First-principles data

With r2SCAN, we obtain for hexagonal TaCo4Ge4 (#186) (remark: the magnetic order is undecided) a magnetization M of 0.21 μ_B/atom.
With r2SCAN, we obtain for YHfSi (P4/nmm) (remark: the magnetic order is undecided) a magnetization M of 0.01 μ_B/atom.
Calculations on orthorhombic BaCuCl4 (#36) with r2SCAN+rVV10 yield a magnetization M of 0.00 μ_B/atom.
Calculations on ZnTa2N4 (P41212) with r2SCAN yield a magnetization M of 0.00 μ_B/atom.